Calculated properties

Formula; Case; Method; Remark; Result
(001)-oriented polar orthorhombic HfO2 (space group Pca2_1) between short-circuited titanium-terminated TiN(111) electrodes; 8 cation planes thick, rock-salt TiN strained to fit the film, abrupt single-domain model, polarization counted from cubic fluorite, with 1/2 O removed for each outermost cation at its top interface, polarized toward the top interface, at the interface that the polarization points away from; r2SCAN+rVV10; not checked against measurements; "areal density of contacts from the film's O to the electrode's Ti 22.9 per nm²; shortest length of contacts from the film's O to the electrode's Ti 2.06 Å; mean length of contacts from the film's O to the electrode's Ti 2.16 Å; areal density of contacts from the film's Hf to the electrode's Ti 28.0 per nm²; shortest length of contacts from the film's Hf to the electrode's Ti 2.90 Å; mean length of contacts from the film's Hf to the electrode's Ti 3.44 Å"
(001)-oriented polar orthorhombic Hf0.5Zr0.5O2 (space group Pca2_1) between short-circuited titanium-terminated TiN(111) electrodes; 8 cation planes thick, ordered alloy, rock-salt TiN strained to fit the film, single domain, polarization counted from cubic fluorite, with Al in place of all the outermost cations and 1/2 O removed for each outermost cation at its top interface, polarized away from the top interface, at the interface that the polarization points away from; r2SCAN+rVV10; "not checked against measurements; the film became distorted at an interface; the film reconstructed here"; "areal density of contacts from the film's O to the electrode's Ti 15.1 per nm²; shortest length of contacts from the film's O to the electrode's Ti 2.04 Å; mean length of contacts from the film's O to the electrode's Ti 2.11 Å; areal density of contacts from the film's Al to the electrode's Ti 15.1 per nm²; shortest length of contacts from the film's Al to the electrode's Ti 2.77 Å; mean length of contacts from the film's Al to the electrode's Ti 3.13 Å"